Simulation summary

DFT (PBEsol) run on Mg diffusion along the Ir(111)/O-terminated α-quartz SiO2(0001) coincidence interface, matched at 13:4 surface cells, rotated by 13.9°, SiO2 strained by -0.4% and -0.4% (remark: the same calculation in r2SCAN missed its lab check; an idealized interface) finished: E(substitutional Mg) − E(most stable Mg state there) = 0.00 eV, energy of the Mg_Ir–v_Ir pair above the most favourable Mg configuration there = 0.23 eV
r2SCAN+rVV10 run on a single Si adatom on bare TaC(100) finished: shortest adatom–C bond length at the saddle point of the hop with the lowest activation energy = 2.19 Å, height above the topmost atom of the clean surface at the saddle point of the lowest-barrier hop = 1.67 Å, QTAIM (Bader) charge at the saddle point of the lowest-barrier hop = 0.32 e, absolute value of the Hirshfeld-projected spin moment on the adatom, easiest-hop TS = 0.00 Bohr magnetons
r2SCAN-D4//ωB97X-D3(BJ) run on protolytic cleavage of a ligand from RhCl3 by (CH3)3CNH2 yielding Rh((CH3)3CNH)Cl2 and HCl in the gas phase (remark: the same calculation in ωB97M-V missed its lab check on activation energies; a ground state's spin is unsure) finished: activation enthalpy at 298 K relative to the separated reactants on the singlet surface = -37.9 kJ/mol
hybrid DFT (HSE06) run on hexagonal BN, complex formed by carbon incorporated on the boron sublattice and beryllium incorporated on the boron sublattice, at the measured lattice, charge -1, spin 1/2, about Cs symmetry, nucleus: B with 3 N at 1.41 to 1.48 Å, 2.47 Å from the atom with the most spin (remark: in a test radical the isotropic part was over 25% off the all-electron value) finished: ¹¹B isotropic HFCC = 5.36 MHz, ¹¹B anisotropic hyperfine constant b (A∥ = a + 2b) = 5.49 MHz
r2SCAN+rVV10 run on Hf-doped layered hexagonal AlN with charge-compensating cation vacancies (Hf on 6.25%, vacancies on 2.08% of cation sites), layers held flat, clamped to the wurtzite phase's (0001) plane at 0% biaxial strain, one quasi-random Al44Hf3N48 cell (remark: not checked against measurements) finished: a = 3.138 Å, unit-cell edge c = 4.486 Å
hybrid DFT (HSE06) run on HfZrO4 [Pc, No. 7], complex formed by a hydrogen interstitial and silicon incorporated on the hafnium sublattice, polar orthorhombic phase, Hf and Zr in alternate (001) planes, charge 0, spin 1/2, about C1 symmetry, nucleus: O with 1 Si at 1.64 Å, 1 Hf at 2.12 Å and 1 Zr at 2.26 Å, 1.64 Å from the atom with the most spin (remark: this charge is never the stable one) finished: principal component of A(¹⁷O) with the smallest absolute value = -20.6 MHz, intermediate-magnitude principal value of the ¹⁷O hyperfine tensor = -21.2 MHz, largest-magnitude principal value of the ¹⁷O hyperfine tensor = -38.2 MHz, core correction A_1c to the ¹⁷O Fermi-contact hyperfine coupling = 3.91 MHz
HSE06 on r2SCAN geometries run on a-In-Ga-O (cation ratio In:Ga = 1:2), In atom (with a share of the trapped electrons; neighbours O at 2.13, 2.24, 2.27 and 2.44 Å; nearest metal In at 2.94 Å; 1.9 Å from the defect) at an O vacancy holding one H (charge -1; as H on metal; the missing O was bonded to 2 In and 1 Ga; nearest metals In at 1.9 Å, In at 1.9 Å, Ga at 1.9 Å, In at 3.3 Å and Ga at 3.5 Å) (remark: such values missed their lab check, which had only other elements; a learned potential made the glass; metals trap two of the electrons, and in HSE06 such forms are almost never as stable as charge +1) finished: ¹¹⁵In C_Q = -377 MHz, quadrupolar asymmetry = 0.29
DFT (r2SCAN) run on a regular Si-Si bond with added H near the interface of SiO2 on Si0.75Ge0.25(001) strained to Si, 1.6 Å into the Si0.75Ge0.25 from interface 1 (remark: one site in one model; not checked against measurements) finished: energy released on binding a free H atom, with the defect in charge state +1 both before and after = 2.78 eV, hydrogen binding energy referenced to the free atom (Fermi energy at the Si0.75Ge0.25 valence-band maximum, positive if favourable) = 1.46 eV, BE w.r.t. free H atom (positive = bound, midgap E_F in Si0.75Ge0.25) = 1.18 eV